{"compound": "Na8HfSb4", "space_group": "Fd-3m", "method": "r2SCAN+rVV10", "minimum hafnium–antimony bond distance d_min [Å]": 2.78, "minimum sodium–antimony bond distance d_min [Å]": 3.16, "minimum sodium–hafnium bond distance d_min [Å]": 3.18}
{"compound": "Sc2(CN2)3", "space_group": "R-3c", "method": "r2SCAN meta-GGA", "minimum carbon–nitrogen bond distance d_min [Å]": 1.22, "minimum scandium–nitrogen bond distance d_min [Å]": 2.18}